DFT results

1. BiMnO3 in C2/c: revPBE+D3 (remark: the same as without the splitting, since it is a metal in revPBE+D3) top Γ-point phonon frequency ν_max with the long-range dipole-dipole (LO-TO) correction 523 cm⁻¹